Simulation summary

Compound	Case	Method	Remark	¹⁷O QCC (C_Q) [MHz]	EFG asymmetry parameter η
amorphous InGaZnO4	O atom (bonded to 3 In at 2.07 to 2.26 Å), quenched sample no. 7, free of defects	r2SCAN	such values missed their lab check; a learned potential made the glass	5.36	0.43